First-principles data

## A-site-ordered perovskite Cr4Mn3LaO12
HSE results
calculated band gap E_g: 3.37 eV